Simulation summary

Task: estimate the GGA-PBEsol result for Sr$_6$ZrO$_8$ in Fm-3m (under an applied pressure of 8 GPa) (remark: without LO-TO splitting).
Answer: highest Γ-point phonon frequency 586 cm⁻¹

Q: What does PET-OMat-S (machine-learned potential) give for InAl$_2$P$_3$ in I-4m2 (+1% uniaxial deformation along [001])?
A: The direction-averaged lattice contribution to the thermal conductivity at 300 K is 29.64 W/mK, the κ$_L$ (⊥ c, 300 K) is 34.91 W/mK and the κ$_l$,avg (300 K, no isotope scattering) is 29.70 W/mK.

Q: What does LDA give for HfZr2RuN4 in P-6m2 (remark: doubtful: it includes the strain energy of another functional's geometry)?
A: The formation energy from the elements is -1.58 eV/atom.

Q: What does HSE give for TiRuNi$_2$ in P4/mmm?
A: The calculated band gap E$_g$ is 0.00 eV.

Q: What does r²SCAN give for Ta6AgPd3 in Amm2?
A: The average volume per atom is 16.9 Å³ per atom.

Q: What does HSE give for LiMgHgAs in F-43m?
A: The crystallographic density D$_x$ is 6.624 g/cc, the mean distance to the closest neighbouring atom is 2.923 Å, the cell parameter a is 6.751 Å and the average distance from the As site to its 8 nearest neighbors is 2.923 Å.

Task: estimate the HSE result for Rb$_4$Pd$_2$Se$_3$S in Cm (remark: doubtful).
Answer: hole conductivity effective mass (directional harmonic mean) 0.851 m_0

Task: estimate the GGA-PBEsol result for NbTaMo4 in Cmm2.
Answer: K$_0$ 251 GPa

Q: What does HSE give for Hf$_3$PtS$_7$Te in R3m?
A: The average volume per atom is 23.5 Å³ per atom.

Task: estimate the MEAM (force field) result for AuCd-type MoPt (+0.5% uniaxial deformation along [001]) (remark: without LO-TO splitting).
Answer: highest Γ-point phonon frequency 337 cm⁻¹

Q: What does MACE-MPA-0 (machine-learned potential) give for TiNbZn4 in F-43m (remark: without LO-TO splitting)?
A: The highest Γ-point phonon frequency is 297 cm⁻¹.

Q: What does N12 give for SbRhF$_6$ in R-3?
A: The hole conductivity effective mass (directional harmonic mean) is 4.020 m_0.